Simulation summary

r2SCAN predicts that an O atom (bonded to 2 In and 2 Zn; 2.97 Å from the defect) at an O vacancy (charge 0; the missing O was bonded to 2 In and 2 Zn; nearest metals In at 1.5 Å, Zn at 1.8 Å, Zn at 2.2 Å, Ga at 3.0 Å and In at 3.1 Å) in amorphous In-Ga-Zn-O (In:Ga:Zn = 1:1:4) (remark: not checked against measurements; a learned potential made the glass; with the core hole its sign may differ) has an initial-state O 1s core-level shift (CLS) from the mean O binding energy in the defect-free film of -0.23 eV and an initial-state O 1s core-level binding energy shift relative to the same atom in the defect-free structure of -0.01 eV.
r2SCAN gives an O atom (bonded to 1 In and 3 Zn; 3.26 Å from the defect) at interstitial H (charge -1; as H on metal; nearest metals Zn at 1.6 Å, In at 1.8 Å, Zn at 2.4 Å, Zn at 2.9 Å and Zn at 3.1 Å) in amorphous In-Zn oxide (In:Zn = 1:2) (remark: not checked against measurements; a learned potential made the glass; usually not the lowest form at this charge; without the cell's charged background, about 0.2 eV higher per unit of positive charge; with the core hole its sign may differ) an initial-state O 1s core-level shift (CLS) from the mean O binding energy in the defect-free film of 0.25 eV and an initial-state O 1s core-level binding energy shift relative to the same atom in the defect-free structure of -0.05 eV.
r2SCAN predicts that an O atom (bonded to 4 In; 2.52 Å from the defect) at interstitial H (charge -1; as H on metal; nearest metals In at 1.8 Å, Ga at 2.3 Å, In at 2.9 Å, In at 2.9 Å and In at 3.7 Å) in amorphous In-Ga-Zn oxide (In:Ga:Zn = 10:1:1) (remark: not checked against measurements; a learned potential made the glass; usually not the lowest form at this charge; without the cell's charged background, about 0.2 eV higher per unit of positive charge; with the core hole its sign may differ) has an initial-state O 1s core-level shift (CLS) from the mean O binding energy in the defect-free film of -0.20 eV and an initial-state O 1s core-level binding energy shift relative to the same atom in the defect-free structure of -0.52 eV.
r2SCAN predicts that an O atom (bonded to 2 Ga and 1 Zn; 2.84 Å from the defect) at an O vacancy holding two H (charge 0; as two H on metals; the missing O was bonded to 3 Ga; nearest metals Ga at 1.8 Å, Ga at 2.1 Å, Ga at 2.2 Å, Ga at 3.1 Å and Zn at 3.4 Å) in a-GaZnO (Ga:Zn = 5:1) (remark: not checked against measurements; a learned potential made the glass; with the core hole its sign may differ) has an initial-state O 1s core-level shift (CLS) from the mean O binding energy in the defect-free film of -0.47 eV and an initial-state O 1s core-level binding energy shift relative to the same atom in the defect-free structure of -0.03 eV.
r2SCAN predicts that an O atom (bonded to 2 Ga and 1 Zn; 3.16 Å from the defect) at an O vacancy holding one H (charge +1; as H on metal; the missing O was bonded to 2 Ga and 1 Zn; nearest metals Ga at 1.8 Å, Zn at 2.0 Å, Ga at 3.1 Å, Ga at 3.5 Å and Zn at 3.6 Å) in a-GaZnO (Ga:Zn = 1:1) (remark: not checked against measurements; a learned potential made the glass; without the cell's charged background, about 0.2 eV higher per unit of positive charge; with the core hole its sign may differ) has an initial-state O 1s core-level shift (CLS) from the mean O binding energy in the defect-free film of 0.18 eV and an initial-state O 1s core-level binding energy shift relative to the same atom in the defect-free structure of -0.01 eV.
r2SCAN gives an O atom (of a hydroxyl; neighbours Ga at 1.88 Å (which has 4 O), Ga at 1.94 Å (5 O); H at 0.976 Å; 0.98 Å from the defect) at interstitial H (charge +1; as a hydroxyl; nearest metals Ga at 2.4 Å, Ga at 2.5 Å, Ga at 3.0 Å, Ga at 3.1 Å and Ga at 3.2 Å) in amorphous Ga2O3 (remark: not checked against measurements; a learned potential made the glass; without the cell's charged background, about 0.2 eV higher per unit of positive charge; with the core hole its sign may differ) an initial-state O 1s core-level shift (CLS) from the mean O binding energy in the defect-free film of 1.26 eV and an initial-state O 1s core-level binding energy shift relative to the same atom in the defect-free structure of 2.01 eV.
r2SCAN predicts that an O vacancy (charge 0) in amorphous In-Ga-Zn-O (In:Ga:Zn = 3:2:1) (remark: not checked against measurements; a learned potential made the glass; with the core hole its sign may differ; some sites may ionize in a larger cell; some sites aren't minima in HSE06; some sites include a lasting rearrangement of the glass) has a site-averaged initial-state chemical shift of the O 1s binding energy (mean for neighbouring O atoms up to 4 Å from the defect, relative to their own defect-free values, 32 defect sites) of 0.03 eV, an initial-state O 1s BE shift (avg. over O within 4 Å of the defect vs. same atoms without it, min. of 32 sites) of -0.10 eV, an initial-state O 1s binding energy shift (averaged over O atoms within 4 Å of the defect, relative to the same atoms in the defect-free structure, maximum of 32 sites) of 0.27 eV and a scatter (1σ) of the initial-state O 1s binding-energy shift among 32 sites, each averaged over the O within 4 Å of the defect, relative to the same atoms without it of 0.09 eV.
r2SCAN gives an O atom (bonded to 2 Ga and 1 Zn; 3.32 Å from the defect) at an O vacancy holding two H (charge +2; as one H on metal and a hydroxyl; the missing O was bonded to 4 Zn; nearest metals Zn at 1.8 Å, Zn at 1.9 Å, Zn at 2.1 Å, Zn at 2.4 Å and Zn at 3.4 Å) in a-GaZnO (Ga:Zn = 1:2) (remark: not checked against measurements; a learned potential made the glass; without the cell's charged background, about 0.2 eV higher per unit of positive charge; with the core hole its sign may differ) an initial-state O 1s core-level shift (CLS) from the mean O binding energy in the defect-free film of -0.10 eV and an initial-state O 1s core-level binding energy shift relative to the same atom in the defect-free structure of 0.05 eV.
r2SCAN gives an O atom (bonded to 1 In and 2 Ga; 3.03 Å from the defect) at an O vacancy (charge +2; the missing O was bonded to 3 Ga; nearest metals Ga at 2.1 Å, Ga at 2.4 Å, Ga at 2.5 Å, In at 3.2 Å and Ga at 3.3 Å) in amorphous In-Ga oxide (In:Ga = 1:2) (remark: not checked against measurements; a learned potential made the glass; without the cell's charged background, about 0.2 eV higher per unit of positive charge; with the core hole its sign may differ) an initial-state O 1s core-level shift (CLS) from the mean O binding energy in the defect-free film of 0.26 eV and an initial-state O 1s core-level binding energy shift relative to the same atom in the defect-free structure of 0.01 eV.
r2SCAN predicts that an O atom (bonded to 1 In and 2 Ga; 3.64 Å from the defect) at interstitial H (charge +1; as a hydroxyl; nearest metals Ga at 2.5 Å, Ga at 2.5 Å, Ga at 2.8 Å, Ga at 2.8 Å and In at 3.0 Å) in amorphous In-Ga-Zn-O (In:Ga:Zn = 1:4:1) (remark: not checked against measurements; a learned potential made the glass; without the cell's charged background, about 0.2 eV higher per unit of positive charge; with the core hole its sign may differ) has an initial-state O 1s core-level shift (CLS) from the mean O binding energy in the defect-free film of -0.15 eV and an initial-state O 1s core-level binding energy shift relative to the same atom in the defect-free structure of 0.14 eV.
r2SCAN predicts that an O atom (bonded to 3 Ga; 2.78 Å from the defect) at an O vacancy (charge 0; the missing O was bonded to 1 In and 2 Ga; nearest metals In at 1.3 Å, Ga at 1.8 Å, Ga at 2.4 Å, In at 3.3 Å and Zn at 3.5 Å) in amorphous In-Ga-Zn oxide (In:Ga:Zn = 2:3:1) (remark: not checked against measurements; a learned potential made the glass; with the core hole its sign may differ) has an initial-state O 1s core-level shift (CLS) from the mean O binding energy in the defect-free film of -0.13 eV and an initial-state O 1s core-level binding energy shift relative to the same atom in the defect-free structure of 0.03 eV.
r2SCAN predicts that an O atom (bonded to 2 In and 3 Zn; to 1 In and 3 Zn without the defect; 3.87 Å from the defect) at an O vacancy holding two H (charge +2; as one H on metal and a hydroxyl; the missing O was bonded to 1 In and 2 Ga; nearest metals Ga at 1.9 Å, Ga at 2.2 Å, In at 2.8 Å, In at 3.4 Å and In at 3.5 Å) in amorphous In-Ga-Zn-O (In:Ga:Zn = 3:1:1) (remark: not checked against measurements; a learned potential made the glass; without the cell's charged background, about 0.2 eV higher per unit of positive charge; with the core hole its sign may differ) has an initial-state O 1s core-level shift (CLS) from the mean O binding energy in the defect-free film of -0.30 eV and an initial-state O 1s core-level binding energy shift relative to the same atom in the defect-free structure of 0.01 eV.
r2SCAN predicts that an O atom (bonded to 4 Zn; to 3 Zn without the defect; 3.98 Å from the defect) at interstitial H (charge -1; as a hydroxyl; nearest metals Zn at 2.6 Å, In at 2.6 Å, In at 2.9 Å, In at 2.9 Å and In at 3.0 Å) in amorphous In-Ga-Zn-O (In:Ga:Zn = 2:1:2) (remark: not checked against measurements; a learned potential made the glass; it may ionize in a larger cell; metals trap two of the electrons, and in HSE06 such forms are almost never as stable as charge +1; without the cell's charged background, about 0.2 eV higher per unit of positive charge; with the core hole its sign may differ) has an initial-state O 1s core-level shift (CLS) from the mean O binding energy in the defect-free film of -0.17 eV and an initial-state O 1s core-level binding energy shift relative to the same atom in the defect-free structure of 0.35 eV.
r2SCAN predicts that an O atom (bonded to 2 In, 1 Ga and 1 Zn; 3.75 Å from the defect) at interstitial H (charge -1; as H on metal; nearest metals Zn at 1.7 Å, In at 1.8 Å, Zn at 2.7 Å, Zn at 2.8 Å and Zn at 3.0 Å) in amorphous In-Ga-Zn-O (In:Ga:Zn = 2:1:3) (remark: not checked against measurements; a learned potential made the glass; usually not the lowest form at this charge; includes a lasting rearrangement of the glass; without the cell's charged background, about 0.2 eV higher per unit of positive charge; with the core hole its sign may differ) has an initial-state O 1s core-level shift (CLS) from the mean O binding energy in the defect-free film of 0.15 eV and an initial-state O 1s core-level binding energy shift relative to the same atom in the defect-free structure of -0.21 eV.
r2SCAN predicts that an O atom (bonded to 3 Ga; 2.82 Å from the defect) at an O vacancy (charge +2; the missing O was bonded to 1 In and 2 Ga; nearest metals Ga at 2.2 Å, In at 2.3 Å, Ga at 2.7 Å, Ga at 2.9 Å and Ga at 3.3 Å) in amorphous In-Ga oxide (In:Ga = 1:5) (remark: not checked against measurements; a learned potential made the glass; without the cell's charged background, about 0.2 eV higher per unit of positive charge; with the core hole its sign may differ) has an initial-state O 1s core-level shift (CLS) from the mean O binding energy in the defect-free film of 0.52 eV and an initial-state O 1s core-level binding energy shift relative to the same atom in the defect-free structure of 0.48 eV.
r2SCAN gives an O atom (bonded to 2 Ga and 1 Zn; 3.55 Å from the defect) at interstitial H (charge +1; as a hydroxyl; nearest metals Ga at 2.4 Å, Ga at 2.4 Å, Zn at 2.6 Å, Zn at 2.7 Å and In at 2.8 Å) in amorphous In-Ga-Zn oxide (In:Ga:Zn = 1:2:1) (remark: not checked against measurements; a learned potential made the glass; without the cell's charged background, about 0.2 eV higher per unit of positive charge; with the core hole its sign may differ) an initial-state O 1s core-level shift (CLS) from the mean O binding energy in the defect-free film of 0.34 eV and an initial-state O 1s core-level binding energy shift relative to the same atom in the defect-free structure of 0.26 eV.
r2SCAN predicts that an O atom (bonded to 4 In; 2.24 Å from the defect) at interstitial H (charge +1; as a hydroxyl; nearest metals In at 2.5 Å, In at 2.5 Å, In at 2.6 Å, In at 2.9 Å and Ga at 3.0 Å) in a-InGaO (In:Ga = 2:1) (remark: not checked against measurements; a learned potential made the glass; without the cell's charged background, about 0.2 eV higher per unit of positive charge; with the core hole its sign may differ) has an initial-state O 1s core-level shift (CLS) from the mean O binding energy in the defect-free film of -0.21 eV and an initial-state O 1s core-level binding energy shift relative to the same atom in the defect-free structure of 0.00 eV.
r2SCAN gives an O atom (bonded to 2 In, 1 Ga and 1 Zn; 3.75 Å from the defect) at interstitial H (charge -1; as a hydroxyl; nearest metals Zn at 2.4 Å, Zn at 2.4 Å, Zn at 2.5 Å, Zn at 2.8 Å and In at 2.9 Å) in amorphous In-Ga-Zn-O (In:Ga:Zn = 1:1:2) (remark: not checked against measurements; a learned potential made the glass; it may ionize in a larger cell; metals trap two of the electrons, and in HSE06 such forms are almost never as stable as charge +1; includes a lasting rearrangement of the glass; without the cell's charged background, about 0.2 eV higher per unit of positive charge; with the core hole its sign may differ) an initial-state O 1s core-level shift (CLS) from the mean O binding energy in the defect-free film of 0.07 eV and an initial-state O 1s core-level binding energy shift relative to the same atom in the defect-free structure of 0.01 eV.
r2SCAN predicts that an O atom (bonded to 4 In; 3.81 Å from the defect) at interstitial H (charge +1; as a hydroxyl; nearest metals Zn at 2.4 Å, Zn at 2.6 Å, In at 2.7 Å, In at 2.9 Å and In at 2.9 Å) in amorphous In-Zn oxide (In:Zn = 2:1) (remark: not checked against measurements; a learned potential made the glass; without the cell's charged background, about 0.2 eV higher per unit of positive charge; with the core hole its sign may differ) has an initial-state O 1s core-level shift (CLS) from the mean O binding energy in the defect-free film of 0.20 eV and an initial-state O 1s core-level binding energy shift relative to the same atom in the defect-free structure of 0.05 eV.
r2SCAN gives an O atom (bonded to 4 Zn; 2.93 Å from the defect) at an O vacancy holding one H (charge +1; as H on metal; the missing O was bonded to 4 Zn; nearest metals Zn at 1.9 Å, Zn at 2.0 Å, Zn at 2.1 Å, Zn at 2.1 Å and Zn at 3.5 Å) in a-InZnO (In:Zn = 1:5) (remark: not checked against measurements; a learned potential made the glass; without the cell's charged background, about 0.2 eV higher per unit of positive charge; with the core hole its sign may differ) an initial-state O 1s core-level shift (CLS) from the mean O binding energy in the defect-free film of 0.69 eV and an initial-state O 1s core-level binding energy shift relative to the same atom in the defect-free structure of 0.50 eV.
r2SCAN gives an O atom (bonded to 3 In; 3.38 Å from the defect) at an O vacancy (charge 0; the missing O was bonded to 3 In and 1 Ga; nearest metals In at 1.8 Å, In at 2.0 Å, Ga at 2.1 Å, In at 2.7 Å and Ga at 3.7 Å) in a-InGaO (In:Ga = 3:1) (remark: not checked against measurements; a learned potential made the glass; it may ionize in a larger cell; with the core hole its sign may differ) an initial-state O 1s core-level shift (CLS) from the mean O binding energy in the defect-free film of -0.48 eV and an initial-state O 1s core-level binding energy shift relative to the same atom in the defect-free structure of -0.20 eV.
r2SCAN predicts that an O atom (bonded to 1 In and 3 Zn; to 1 In and 2 Zn without the defect; 3.17 Å from the defect) at an O vacancy (charge +2; the missing O was bonded to 1 In and 3 Zn; nearest metals In at 1.9 Å, Zn at 2.2 Å, Zn at 2.6 Å, Zn at 3.0 Å and Zn at 3.3 Å) in a-InZnO (In:Zn = 1:1) (remark: not checked against measurements; a learned potential made the glass; includes a lasting rearrangement of the glass; without the cell's charged background, about 0.2 eV higher per unit of positive charge; with the core hole its sign may differ) has an initial-state O 1s core-level shift (CLS) from the mean O binding energy in the defect-free film of 0.44 eV and an initial-state O 1s core-level binding energy shift relative to the same atom in the defect-free structure of 0.47 eV.
r2SCAN predicts that an O atom (bonded to 2 Ga and 1 Zn; 2.85 Å from the defect) at an O vacancy holding one H (charge -1; as H on metal; the missing O was bonded to 2 Ga and 2 Zn; nearest metals Ga at 1.6 Å, Ga at 2.1 Å, Zn at 2.4 Å, Zn at 3.3 Å and Zn at 3.4 Å) in amorphous Ga-Zn oxide (Ga:Zn = 2:1) (remark: not checked against measurements; a learned potential made the glass; metals trap two of the electrons; includes a lasting rearrangement of the glass; without the cell's charged background, about 0.2 eV higher per unit of positive charge; with the core hole its sign may differ) has an initial-state O 1s core-level shift (CLS) from the mean O binding energy in the defect-free film of -0.52 eV and an initial-state O 1s core-level binding energy shift relative to the same atom in the defect-free structure of -0.07 eV.
r2SCAN gives an O atom (bonded to 2 Ga and 1 Zn; 3.39 Å from the defect) at interstitial H (charge +1; as a hydroxyl; nearest metals Ga at 2.5 Å, Zn at 2.6 Å, In at 3.0 Å, Zn at 3.0 Å and Zn at 3.1 Å) in amorphous In-Ga-Zn-O (In:Ga:Zn = 1:3:6) (remark: not checked against measurements; a learned potential made the glass; without the cell's charged background, about 0.2 eV higher per unit of positive charge; with the core hole its sign may differ) an initial-state O 1s core-level shift (CLS) from the mean O binding energy in the defect-free film of -0.03 eV and an initial-state O 1s core-level binding energy shift relative to the same atom in the defect-free structure of 0.06 eV.